Q: What does hybrid DFT (HSE06) give for orthorhombic V3Ni4Si4 (space group Immm) (remark: doubtful: a missing or small moment may come from starting with too little spin, or none)?
A: The density of states within about 0.4 eV of the Fermi level is 0.502 states/eV per atom.

Q: What does DFT (r2SCAN) give for hexagonal MgRu6As4 (space group P-6m2)?
A: The density of states within about 0.4 eV of the Fermi level is 0.599 states/eV per atom.